First-principles data

r2SCAN with HSE06 band edges predicts that the lithium vacancy (V(Li)) in monoclinic CsLiCN2 (P2/c) (remark: further charges may be stable) has a (-1/0) acceptor level above the valence band of 0.87 eV and a (-1/0) acceptor level below the conduction band of 3.14 eV.
HSE06 gives the indium vacancy (V(In)) in orthorhombic Ra2In2O5 (Ima2) (site 4b at 0.25 0.56 0.02) a (+1/+2) double donor level above the valence band of 0.29 eV, a (+1/+2) double donor level below the conduction band of 1.60 eV, a (0/+1) donor level above the valence band of 0.73 eV, a (0/+1) donor level below the conduction band of 1.15 eV, a (-1/0) acceptor level above the valence band of 1.34 eV and a (-1/0) acceptor level below the conduction band of 0.55 eV.